First-principles data

We ran r2SCAN+rVV10 on K₄P₃ in Cmcm and found that its absorption of a small sphere in water (400 to 700 nm) is 6.1 μm²/μm³ and its absorption of a small sphere in water (700 to 1350 nm) is 2.3 μm²/μm³. When Hf₂Zn₂Ga in C2/m is calculated with DFT-r2SCAN, the absorption of a small sphere in water (400 to 700 nm) is 17 μm²/μm³ and the absorption of a small sphere in water (700 to 1350 nm) is 5.6 μm²/μm³. When ScTa₆Sn₆ in P6/mmm is calculated with DFT-r2SCAN, the absorption of a small sphere in water (400 to 700 nm) is 14 μm²/μm³ and the absorption of a small sphere in water (700 to 1350 nm) is 4.5 μm²/μm³. When Sr2Rh4Sn3Ge in P-4m2 is calculated with DFT-r2SCAN, the absorption of a small sphere in water (400 to 700 nm) is 28 μm²/μm³ and the absorption of a small sphere in water (700 to 1350 nm) is 5.3 μm²/μm³.